Calculated properties

PBEsol predicts that Ni_V in high-pressure δ-vanadium pentoxide (1/8 substitution) has a net magnetic moment of the simulation cell (spin only) of 1 μ_B and a max. atomic spin moment m_s of 0.637 μ_B.

PBEsol gives neutral F_i in monoclinic Na3BS3 (sodium orthothioborate) in C2/c (28-site supercell) (remark: doubtful) a net magnetic moment of the simulation cell (spin only) of 0.133 μ_B and a max. atomic spin moment m_s of 0.105 μ_B.

OFR2 predicts that Au_In (site 2 of 2) in γ-indium monoselenide in R3m (doped with 25% gold) has a net magnetic moment of the simulation cell (spin only) of 0.001 μ_B and a max. atomic spin moment m_s of 0.000 μ_B.

LC-ωPBE predicts that neutral V_Al in cubic Ti6Al2O in Fm-3m (36-site supercell) (remark: doubtful) has a net magnetic moment of the simulation cell (spin only) of 3 μ_B.

r2SCAN gives monoclinic Ba4Sr2O5N in C2 (near configuration) a net magnetic moment of the simulation cell (spin only) of 2 μ_B and a max. atomic spin moment m_s of 0.657 μ_B.

r2SCAN gives Ag_Sr in orthorhombic perovskite strontium zirconate in Pnma (1/8 substitution) a net magnetic moment of the simulation cell (spin only) of 1 μ_B and a max. atomic spin moment m_s of 0.339 μ_B.

PBEsol+D3(BJ) predicts that neutral V_Sn in rhombohedral CaSnN2 in R-3m (28-site supercell) has a net magnetic moment of the simulation cell (spin only) of 3.99 μ_B and a max. atomic spin moment m_s of 0.491 μ_B.

r²SCAN+rVV10 gives Pb substituting for Ga (site 1 of 2) in Ga3Al2N5 in Imm2 (1 in 15) a net magnetic moment of the simulation cell (spin only) of 1 μ_B and a max. atomic spin moment m_s of 0.191 μ_B.

r2SCAN predicts that a neutral Gd vacancy in MgGd3AlS7 in P63 (24-atom cell) (remark: doubtful) has a net magnetic moment of the simulation cell (spin only) of 36.66 μ_B and a max. atomic spin moment m_s of 7.008 μ_B.

PBEsol gives Zn_In (site 1 of 2) in rhombohedral In2PbBr6 in R3 (1/8 substitution) a net magnetic moment of the simulation cell (spin only) of 1 μ_B and a max. atomic spin moment m_s of 0.119 μ_B.

LDA gives N_O in cubic K2LaO6I in Fm-3m (doped with 16.7% nitrogen) a net magnetic moment of the simulation cell (spin only) of 1 μ_B and a max. atomic spin moment m_s of 0.842 μ_B.

r²SCAN+D3(BJ)-ATM gives neutral Se_Ga (next to 1 Ga, 1 S and 2 Se) in a sheet of ordered GaSe0.5S0.5 (32-site supercell) a net magnetic moment of the simulation cell (spin only) of 1 μ_B and a max. atomic spin moment m_s of 0.386 μ_B.

LDA+U gives Cu_Mg in orthorhombic MgZrN2 in Pnma (1/8 substitution) a net magnetic moment of the simulation cell (spin only) of 1 μ_B and a max. atomic spin moment m_s of 0.452 μ_B.

r2SCAN predicts that neutral V_In in orthorhombic lithium thioindate (32-site supercell) has a net magnetic moment of the simulation cell (spin only) of 1 μ_B and a max. atomic spin moment m_s of 0.400 μ_B.

PBEsol predicts that Ni_Cu in chalcopyrite copper aluminum diselenide (doped with 25% nickel) has a net magnetic moment of the simulation cell (spin only) of 1 μ_B and a max. atomic spin moment m_s of 0.665 μ_B.

LDA gives neutral V_Ca in cubic Ca2NH (calcium nitride hydride) in Fd-3m (32-site supercell) a net magnetic moment of the simulation cell (spin only) of 2 μ_B and a max. atomic spin moment m_s of 0.362 μ_B.